Calculated properties

We ran r2SCAN on Al2 Mo3 Nb3 (Pmm2, #25) (no spin) and found that its density is 7.95 g/cm³, its cohesive energy is 5.66 eV/atom and its states at Fermi level is 0.933 per eV per atom.
We ran r2SCAN on C5 Hf4 Zr1 (I4/m, #87) and found that its density is 11.40 g/cm³, its energy above competing phases is 3 meV/atom, its cohesive energy is 7.99 eV/atom and its states at Fermi level is 0.12 per eV per atom.
We ran r2SCAN+rVV10 on CdI2-type TiTe<sub>2</sub> and found that its density is 6.14 g/cm³, its energy above competing phases is -35 meV/atom, its cohesive energy is 4.14 eV/atom and its states at Fermi level is 0.42 per eV per atom. In experiments on it, the density is 6.26 g/cm³ (CdI2 type, X-ray diffraction) and the cohesive energy is 3.84 eV per atom (heats of formation).
When scheelite-type AgReO<sub>4</sub> is calculated with r2SCAN, the density is 7.12 g/cm³, the energy above competing phases is -147 meV/atom and the cohesive energy is 4.99 eV/atom. In experiments on it, the density is 7.05 g/cm³ (298 K).
We ran r2SCAN on L10 PdCd and found that its density is 10.74 g/cm³, its energy above competing phases is -51 meV/atom, its cohesive energy is 3.04 eV/atom and its states at Fermi level is 0.24 per eV per atom.
When Mg1 Pr2 Sb4 (P-4m2, #115) is calculated with r2SCAN+rVV10, the density is 6.32 g/cm³, the energy above competing phases is 23 meV/atom and the states at Fermi level is 0.25 per eV per atom.
We ran r2SCAN on Cd1 Mg2 Se4 Zn1 (I-42m, #121) and found that its density is 4.34 g/cm³, its energy above competing phases is 10 meV/atom and its cohesive energy is 3.14 eV/atom.
When C1 Si1 Ti1 V1 (P-3m1, #164) is calculated with r2SCAN, the density is 4.80 g/cm³, the energy above competing phases is 67 meV/atom, the cohesive energy is 6.13 eV/atom and the states at Fermi level is 0.38 per eV per atom.
We ran r2SCAN on La2SbN (P4/nmm) and found that its density is 6.31 g/cm³, its energy above competing phases is -37 meV/atom, its cohesive energy is 5.39 eV/atom and its states at Fermi level is 0.04 per eV per atom.
We ran r2SCAN on As2 Cu1 Ge1 (I-42d, #122) and found that its density is 5.58 g/cm³, its energy above competing phases is 31 meV/atom, its cohesive energy is 3.39 eV/atom and its states at Fermi level is 0.51 per eV per atom.
When Nd1 Rh3 Si2 (Imma, #74) is calculated with r2SCAN, the density is 8.73 g/cm³, the energy above competing phases is -46 meV/atom and the states at Fermi level is 0.16 per eV per atom.
We ran r2SCAN on B90 Lu1 Ta44 (C2/m, #12) (no spin) and found that its density is 12.26 g/cm³, its cohesive energy is 7.44 eV/atom and its states at Fermi level is 0.295 per eV per atom.
We ran PBEsol on Al1 Mg1 Si1 (Pnma, #62) and found that its density is 2.51 g/cm³, its energy above competing phases is 11 meV/atom and its states at Fermi level is 0.28 per eV per atom.
When Ta5Ga2C3 (R-3m) is calculated with r2SCAN, the density is 13.26 g/cm³, the energy above competing phases is 0 meV/atom, the cohesive energy is 7.41 eV/atom and the states at Fermi level is 0.20 per eV per atom.
We ran r2SCAN+U on LiMo2O4 (Imma) and found that its density is 5.24 g/cm³ and its energy above competing phases is 33 meV/atom.
When Ir1 Sb1 Se4 (P2<sub>1</sub>/m, #11) is calculated with r2SCAN+rVV10, the density is 6.74 g/cm³, the energy above competing phases is 174 meV/atom, the cohesive energy is 3.69 eV/atom and the states at Fermi level is 0.29 per eV per atom.
We ran r2SCAN0 on AgMg15Si8O32 (C2/m) and found that its density is 3.85 g/cm³ and its energy above competing phases is 76 meV/atom.
We ran r2SCAN on Ga2 La5 Sb2 (Cmce, #64) and found that its density is 6.24 g/cm³, its energy above competing phases is 8 meV/atom, its cohesive energy is 4.38 eV/atom and its states at Fermi level is 0.84 per eV per atom.
When C4 Ga4 Si1 (P6<sub>3</sub>mc, #186) is calculated with r2SCAN, the density is 5.50 g/cm³, the energy above competing phases is 426 meV/atom and the cohesive energy is 4.80 eV/atom.
When TiAl4C4 (P-3m1) is calculated with r2SCAN, the density is 3.39 g/cm³, the energy above competing phases is 50 meV/atom, the cohesive energy is 5.84 eV/atom and the states at Fermi level is 0.14 per eV per atom.
When Hf4Zr3N8 (C2/m) is calculated with r2SCAN, the density is 9.83 g/cm³, the energy above competing phases is 32 meV/atom, the cohesive energy is 7.28 eV/atom and the states at Fermi level is 0.21 per eV per atom.
When CaIn2Se4 (R-3m) is calculated with r2SCAN+rVV10, the density is 4.77 g/cm³, the energy above competing phases is 32 meV/atom and the cohesive energy is 3.72 eV/atom.
When ThMoSn2 (Pnma) is calculated with r2SCAN+rVV10, the density is 9.60 g/cm³, the energy above competing phases is 314 meV/atom, the cohesive energy is 4.97 eV/atom and the states at Fermi level is 0.78 per eV per atom.
When Ce3 Si4 (Immm, #71) is calculated with r2SCAN, the density is 5.61 g/cm³, the energy above competing phases is -18 meV/atom, the cohesive energy is 5.12 eV/atom and the states at Fermi level is 0.70 per eV per atom.